- vanadium dioxide (VO2) (P4_2nm, No. 102), u: 6.1, double counting: following, bands: r2scan, kelvin: 600: r²SCAN+DMFT at 600 K with U = 6.1 eV (remark: with mostly assumed scattering) electronic contribution to the thermal conductivity of the paramagnetic phase at 600 K (DMFT) 7.4 W m-1 K-1
- PtSnO4 (Pnma, No. 62), temperature: 300: Boltzmann equation in r²SCAN isotropic average of the lattice thermal conductivity tensor at 300 K (Boltzmann transport, r2SCAN meta-GGA) 38.66 W m-1 K-1, smallest principal value of the lattice thermal conductivity tensor at 300 K calculated with the r²SCAN functional 5.95 W m-1 K-1, κ_L,max/κ_L,min (r2SCAN, 300 K) 14.2, mean relative phonon linewidth at 300 K (r2SCAN) 0.5 %, relative coherence contribution to the lattice thermal conductivity at 300 K (BTE, r2SCAN) 1.00 %